With DFT-r2SCAN, we obtain for hexagonal BaSnTe (P-6m2) a mean atomic volume of 37 A^3/atom.

With mBEEF, we obtain for tetragonal Hf4RuAl (I422) a heat of formation of -0.3 eV per atom.